First-principles data

With rev-vdW-DF2, we obtain for the reaction Si2Cl6* → 2 SiCl3* on Si-terminated PtSi(011) (axes b < a < c) precovered with 3.8 CH2CHCH2 per nm² (1.58 nm² cell) (remark: the barrier may be too low, as DFT didn't follow the whole path; DFT didn't follow the whole path) a dTS(Si–Si) of the breaking bond of 3.11 Å, an absolute value of the transition-state imaginary frequency, frozen slab of 92 cm-1, a net Bader charge on the adsorbate in the activated complex of -0.45 e and a zero-point energy correction to the forward activation energy of -0.04 eV.